Li6AsO5I in F-43m, cubic; WC; mean atomic volume: 12.2 A^3/atom